compound	symmetry	system	theory	remark	result
Al4As3Sb	R3m, #160	+2% strain applied along the [0001] axis	GGA-PBEsol	-	calculated band gap 0.46 eV
Al2MnGe	Cmcm, #63	under biaxial strain of +3% in the (010) plane	GGA-PBEsol	-	net moment 0.00 μB per atom
Ge5SSe3Te	I4mm	-	LAK	-	calculated smallest direct gap 0.547 eV
Al2Mg2Se5	P-3m1, #164	at 2 gigapascals	rev-vdW-DF2	-	calculated smallest direct gap 1.300 eV
Hf3Ba4O10	I4/mmm, #139	-	GGA-PBEsol	-	volume 15.1 Å³ per atom
Al2B3P4As	R3m, #160	under biaxial strain of -3% in the (0001) plane	GGA-PBEsol	-	energy relative to the unstrained cell 20.82 meV/atom; mean in-plane stress, positive in tension -6.753 GPa
ReRh3As4	Pm, #6	under biaxial strain of -1% in the (001) plane	HSEsol	-	volume 14.8 Å³ per atom
TiZrTe4	P2/m, #10	uniaxial ε_[001] = +2%, ε⊥ = 0	rSCAN	-	density of states within about 0.2 eV of the Fermi level 0.313 states/eV per atom
YGdP2	R-3m, #166	under biaxial strain of -1.2% in the (0001) plane	GGA-PBEsol	-	density of states within about 0.2 eV of the Fermi level 0.121 states/eV per atom; spin polarisation near the Fermi level 15.90 %; largest spin moment on one atom 6.793 μB; energy relative to the unstrained cell 3.373 meV/atom; mean in-plane stress, positive in tension -1.957 GPa
Ag2TeCl6	R-3, #148	biaxially strained by +1% in the (11-20) plane, cell otherwise fixed	LC-ωPBE	-	calculated band gap 8.07 eV
Mo3Nb2Ta	I4/mmm, #139	I4/mmm site ordering, fraction of unlike pairs = 56%	HSE	-	density of states within about 0.4 eV of the Fermi level 0.607 states/eV per atom
AgCuZn4	C2/m	-	mBEEF	-	calculated band gap 0.00 eV
Cu5Co3	Pmm2, #25	-	EAM (force field)	without LO-TO splitting	top optical phonon 286 cm⁻¹
SbGa3Se4Te2	Cm, #8	-	r²SCAN	-	energy of formation -0.45 eV per atom
L12 Co3Ti	-	under biaxial strain of -3% in the (110) plane	LDA+SOC	-	net moment 0.03 μB per atom
Anh-B (Mg14Si5O24)	-	under biaxial strain of -1% in the (001) plane	HISS	-	calculated smallest direct gap 8.096 eV
Pd8SbP2	C2/m, #12	under biaxial strain of -0.75% in the (100) plane	r²SCAN	-	lattice constant a 7.424 Å; lattice constant b 10.74 Å; lattice constant c 4.355 Å; density 10.23 g/cm³; mean distance to the nearest neighbour 2.407 Å; shortest distance from Pd to its first shell of neighbours 2.326 Å
Hg3CdMg2O6	C2/m, #12	-	MACE-MPA-0 (machine-learned potential)	-	bulk modulus 87 GPa
CdZnK6H10	I-42m, #121	under biaxial strain of -1% in the (001) plane	HSE06@PBE	-	calculated band gap 4.68 eV
Ag5Eu4Sr	P4/mmm, #123	-	GGA-PBEsol	without LO-TO splitting	top optical phonon 114 cm⁻¹
α-As2Te3	C2/m, #12	uniaxial ε_[001] = +3%, ε⊥ = 0	r2SCAN+D3(BJ)	-	mean distance to the nearest neighbour 2.701 Å; shortest distance from As to its first shell of neighbours 2.638 Å; longest distance from As to its first shell of neighbours 3.011 Å
In2TaNbO8	P2	-1.2% biaxial strain in the (010) plane	GGA-PBEsol	-	volume 11.9 Å³ per atom
Mg6Ba2Si2Ge	Imm2, #44	-	GGA-PBEsol	-	energy of formation -0.29 eV per atom
SnLa3Mg2	Cmmm, #65	-1.2% strain applied along the [010] axis	HSE	-	density of states within about 0.2 eV of the Fermi level 0.711 states/eV per atom